{"compound": "bare Cu(111) versus amorphous SiO2 with 4.1 OH per nm²", "system": "initial uptake of bis(cyclopentadienyl)cobalt after the inhibitor (dimethylamino)trimethylsilane (100 Pa; a layer with a one-molecule gap in each cell wherever it stays), precursor at 10 Pa", "method": "transition-state theory on optB88-vdW//r2SCAN+rVV10 (no better than guessing on published processes)", "remark": "r2SCAN+rVV10 missed its lab check on sticking probabilities; first steps on ideal surfaces, not a film's selectivity; one patch of a glass that a learned potential made; the slab has a lower form; this approach missed its lab check on selectivity; uptake on Cu(111) may be too high; uptake on SiO2 may be too high", "log10 of the uptake rate on Cu(111) over that on SiO2 (150 °C)": 7.8, "log10 of the uptake rate on Cu(111) over that on SiO2 (250 °C)": 6.3}